Calculated properties

Within DD-PBE0, interstitial H in amorphous Ga-Sn oxide (Ga:Sn = 1:1) (mean over sites) (remark: a learned potential made the glass; not checked against measurements; some of its traps are shallow in r2SCAN, and may ionise in a larger cell) is found to have an energy as a hydroxyl beside two trapped electrons less that as a hydride (charge -1) of -1.12 eV. Within HSE06 (relaxed in HSE06), interstitial hydrogen in amorphous indium magnesium zinc oxide (In:Mg:Zn = 3:1:2) (averaged across sites) (remark: a learned potential made the glass; not checked against measurements; some of its traps are shallow in r2SCAN, and may ionise in a larger cell) is found to have an energy as a hydroxyl beside two trapped electrons less that as a hydride (charge -1) of -0.55 eV.